DFT results

compound & symmetry & theory & result \\
\hline
Ac4N2O3 & C2/m & r²SCAN & atomic volume 22 Å³ per atom \\
In2Sc3P2N3 & C2/m & r2SCAN+D3(BJ) & formation enthalpy -1.0 eV per atom \\